Computed values

DFT (LDA) predicts that BaCaTiRuO6 (space group Pmmm) has an avg. distance from Ca to its 12 NNs of 2.703 Å.